InGe3Te4 (space group R-3m)
functional: r2SCAN
mass density: 6.38 g/cm3
E_coh: 2.98 eV atom⁻¹
DOS at the Fermi level: 0.235 per eV per atom

magnesium selenite (space group Pnma, orthorhombic)
functional: r2SCAN
mass density: 4.42 g/cm3
decomposition energy (negative if stable): 37 meV atom⁻¹
E_coh: 4.31 eV atom⁻¹

Ba8Sr7Hg(O2)16 (space group P1, triclinic)
functional: r2SCAN
mass density: 5.31 g/cm3
decomposition energy (negative if stable): 47 meV atom⁻¹
E_coh: 4.44 eV atom⁻¹

NpB2C (space group R-3m, rhombohedral)
functional: r2SCAN
mass density: 9.88 g/cm3
decomposition energy (negative if stable): -18 meV atom⁻¹
E_coh: 6.60 eV atom⁻¹
DOS at the Fermi level: 0.33 per eV per atom

Al2Te2S (space group Imm2, orthorhombic)
functional: r2SCAN+rVV10
mass density: 3.93 g/cm3
decomposition energy (negative if stable): 45 meV atom⁻¹
E_coh: 3.83 eV atom⁻¹

Mg2FeIr2 (space group I4/mmm)
functional: r2SCAN
mass density: 10.56 g/cm3
decomposition energy (negative if stable): 42 meV atom⁻¹
E_coh: 4.76 eV atom⁻¹
DOS at the Fermi level: 0.22 per eV per atom

ZrTaC2 (space group I41/amd, tetragonal)
functional: r2SCAN
mass density: 10.27 g/cm3
decomposition energy (negative if stable): 31 meV atom⁻¹
E_coh: 8.06 eV atom⁻¹
DOS at the Fermi level: 0.28 per eV per atom

LiGdHg10Se4S8 (space group P1)
functional: r2SCAN+rVV10
mass density: 7.15 g/cm3
decomposition energy (negative if stable): 99 meV atom⁻¹

Cs2KLaF6 (space group P21/c, monoclinic)
functional: r2SCAN
mass density: 4.08 g/cm3
E_coh: 4.68 eV atom⁻¹

Fe14GaSi (space group P4/mmm)
functional: r2SCAN
mass density: 7.63 g/cm3
decomposition energy (negative if stable): 64 meV atom⁻¹
E_coh: 4.59 eV atom⁻¹
DOS at the Fermi level: 0.49 per eV per atom

AgScS2 (space group P3m1, trigonal)
functional: r2SCAN
mass density: 4.31 g/cm3
decomposition energy (negative if stable): -4 meV atom⁻¹
E_coh: 4.61 eV atom⁻¹

copper indium selenide (space group P3m1, trigonal)
functional: r2SCAN+rVV10
mass density: 6.35 g/cm3
decomposition energy (negative if stable): 92 meV atom⁻¹
E_coh: 3.49 eV atom⁻¹
DOS at the Fermi level: 0.06 per eV per atom
expt.: CuInSe2 (I-42d): cohesive energy = 3.239 eV per atom (heat of atomization); CuInSe2 (chalcopyrite, I-42d): density = 5.77 g/cm³

bismuth pyrotitanate (space group I-42d, tetragonal)
functional: PBEsol
mass density: 7.43 g/cm3
decomposition energy (negative if stable): 23 meV atom⁻¹

Si4B4O7N4H2 (space group P-1, triclinic)
functional: r2SCAN
mass density: 1.95 g/cm3
decomposition energy (negative if stable): 15 meV atom⁻¹
E_coh: 6.17 eV atom⁻¹

Be3Ga2Hf3O12 (space group Ia-3d, cubic)
functional: r2SCAN
mass density: 7.95 g/cm3
decomposition energy (negative if stable): 62 meV atom⁻¹
E_coh: 6.58 eV atom⁻¹

Hf18Sn5OsO48 (space group C2)
functional: r2SCAN
mass density: 9.06 g/cm3
E_coh: 7.06 eV atom⁻¹

sodium monogermanide (space group I41/a, tetragonal)
functional: r2SCAN
mass density: 3.65 g/cm3
decomposition energy (negative if stable): 73 meV atom⁻¹
E_coh: 2.62 eV atom⁻¹
DOS at the Fermi level: 0.01 per eV per atom
expt.: NaGe (monoclinic, P21/c): density = 3.09 g/cm³

Ca2La2CuSb4S12 (space group P1, triclinic)
functional: r2SCAN
mass density: 4.31 g/cm3
decomposition energy (negative if stable): 79 meV atom⁻¹
E_coh: 4.10 eV atom⁻¹
DOS at the Fermi level: 0.28 per eV per atom

Ni6B5 (space group Cmcm, orthorhombic)
functional: r2SCAN
mass density: 7.51 g/cm3
decomposition energy (negative if stable): 36 meV atom⁻¹
E_coh: 5.59 eV atom⁻¹
DOS at the Fermi level: 0.34 per eV per atom

In2Ti2O7 (space group Fd-3m, cubic)
functional: r2SCAN
mass density: 5.91 g/cm3
decomposition energy (negative if stable): 111 meV atom⁻¹
E_coh: 5.64 eV atom⁻¹

ruthenium monoarsenide (space group Pm-3m, cubic)
functional: r2SCAN
mass density: 10.23 g/cm3
decomposition energy (negative if stable): 412 meV atom⁻¹
E_coh: 4.51 eV atom⁻¹
DOS at the Fermi level: 1.04 per eV per atom

La32Sn23 (space group I-4, tetragonal)
functional: r2SCAN
mass density: 6.28 g/cm3
decomposition energy (negative if stable): 22 meV atom⁻¹
E_coh: 4.54 eV atom⁻¹
DOS at the Fermi level: 0.54 per eV per atom

Cu15B16HSe31S (space group P1, triclinic)
functional: r2SCANh
mass density: 5.60 g/cm3
decomposition energy (negative if stable): 17 meV atom⁻¹

Sc10Pt9 (space group I4/m, tetragonal)
functional: r2SCAN
mass density: 10.49 g/cm3
decomposition energy (negative if stable): 16 meV atom⁻¹
E_coh: 6.07 eV atom⁻¹
DOS at the Fermi level: 0.35 per eV per atom